DFT results

Interstitial H next to interstitial H in α-Al2O3 [R-3c] (charge 0) was studied in DFT (r2SCAN) (remark: such values missed their lab check), where its initial-state O 1s core-level binding energy shift relative to the pristine crystal, averaged over 4 atoms at 2.1 Å from the defect center (lower value of 2 inequivalent site types at that distance) equals -0.03 eV and its initial-state O 1s core-level binding energy shift relative to the pristine crystal, averaged over 2 atoms at 2.1 Å from the defect center (higher value of 2 inequivalent site types at that distance) equals 0.06 eV.
Within HSE06 on r2SCAN geometries, InGaZnO4 in the R3m structure with 11.1% W occupancy of the In positions (dopant density 1.4×10²¹ cm⁻³) (gallium and zinc occupying different crystal layers, neutral dopant superlattice, r2SCAN cell parameters of the undoped host, site symmetry m (Cs), SOC excluded) (remark: this method missed its lab check; dopant states pin the Fermi level, so the carrier count is an estimate) is found to have a computed dopant-induced band-gap change ΔEg between host-derived band edges of 0.037 eV.
Within transition-state theory with Eckart tunneling on ωB97M-V//ωB97X-D3(BJ), the gas-phase silylation reaction TiCl4 + SiH2Cl2 → Ti(SiHCl2)Cl3 + HCl (remark: not checked against measurements) is found to have a log10 of the ratio of reaction rate to collision rate at 100 °C in the high-pressure limit of -32.2, a log10 of the ratio of reaction rate to collision rate at 200 °C in the high-pressure limit of -26.4, a log10 of the ratio of reaction rate to collision rate at 300 °C in the high-pressure limit of -22.5 and a log10 of the ratio of reaction rate to collision rate at 400 °C in the high-pressure limit of -19.9.
Within HSE06 on r2SCAN geometries, an O atom (bonded to 3 In and 1 Ga; 3.08 Å from the defect) at interstitial H (charge +1; as a hydroxyl; nearest metals In at 2.6 Å, In at 2.7 Å, In at 2.8 Å, In at 2.9 Å and In at 3.0 Å) in amorphous In-Ga oxide (In:Ga = 3:1) (remark: such values missed their lab check; a learned potential made the glass; includes a lasting rearrangement of the glass) is found to have a C_Q (e²qQ/h) of ¹⁷O of -1.39 MHz.
Within ωB97M-V//PBE0-D3(BJ), the gas-phase reaction MnCp(CO)2(NH3) → MnCp(CO)2 + NH3 (remark: this method missed its lab check; unsure, as CCSD(T) disagrees; a ground state's spin is unsure) is found to have a BDE_298 of 98.3 kJ mol⁻¹, a ΔG_rxn at 298 K and 1 bar of 46 kJ mol⁻¹, a ΔG_rxn at 500 K and 1 bar of 11 kJ mol⁻¹ and a ΔG_rxn at 700 K and 1 bar of -23 kJ mol⁻¹.
An In atom (bonded to 6 O; to 5 O without the defect; 3.35 Å from the defect) at interstitial H (charge -1; as a hydroxyl; nearest metals Ga at 2.3 Å, In at 2.4 Å, In at 2.6 Å, Zn at 2.7 Å and In at 2.9 Å) in amorphous In-Ga-Zn oxide (In:Ga:Zn = 2:1:2) was studied in LAK on r2SCAN geometries (remark: such values missed their lab check, which had only other elements; a learned potential made the glass; metals trap two of the electrons, and in HSE06 such forms are almost never as stable as charge +1), where its ¹¹⁵In nuclear quadrupole coupling constant (C_Q) equals -278 MHz.
an isolated pair of neutral Cl and As atoms (lowest electronic state found, spin-unrestricted) was studied in scalar-relativistic r2SCAN, where its mean-square total spin ⟨S²⟩ at a distance of 0.2 Å equals 6.01, its mean-square total spin ⟨S²⟩ at a distance of 0.25 Å equals 2.00, its mean-square total spin ⟨S²⟩ at a distance of 0.3 Å equals 2.00, its mean-square total spin ⟨S²⟩ at a distance of 0.35 Å equals 0.00, its mean-square total spin ⟨S²⟩ at a distance of 0.4 Å equals 2.02 and its mean-square total spin ⟨S²⟩ at a distance of 0.45 Å equals 6.01.
Within r2SCAN+rVV10, Au single atom on defective free-standing 1H-MoSe2 monolayer with one missing Mo atom (transition state for permeation through the layer) is found to have a deformation energy, E_def, of the 2D sheet of 0.53 eV.
The band of the skeletal bend at CH bonded to two C (mixed with the C-C stretch of CH bonded to two C; skeletal bend at C bonded to two C and Si; the higher in wavenumber of 2 such; one mode per cell) at the reacting site after the step O-H* + SiPh(OMe)3 → O-SiPh(OMe)2* + MeOH on α-cristobalite SiO2(101) with 4.9 single silanols per nm² (1.6 nm² cell) was studied in r2SCAN+rVV10 (remark: not checked against measurements; the product may have lower forms), where its IR intensity per cell with the field normal to the surface equals 0.5 km/mol.
Carbon on the hafnium site in ZrHfO4 [P-1] (atomically ordered alloy) was studied in DD-RSH-CAM, where its (2-/0) CTL above the VBM equals 5.50 eV and its (2-/0) CTL below the CBM equals 1.02 eV.
the reaction cyclo[C(CCH2)CCHCHCH]* → cyclo[C(CCH)CCHCHCH]* + H* on Ni/Si-terminated NiSi(111) was studied in harmonic transition-state theory on rev-vdW-DF2 (remark: this method missed its lab check on barriers), where its log10 of the forward rate coefficient in s⁻¹ at 200 °C equals 3.7, its log10 of the forward rate coefficient in s⁻¹ at 300 °C equals 5.5, its log10 of the forward rate coefficient in s⁻¹ at 400 °C equals 6.8 and its log10 of the reverse reaction rate per site in s⁻¹ at unit coverages and 300 °C equals 1.5.
gaseous ScCp2 (name: bis(cyclopentadienyl)scandium) was studied in ωB97M-V//ωB97X-D3(BJ), where its ΔE_relax (cation, neutral geometry → cation geometry) equals -0.17 eV.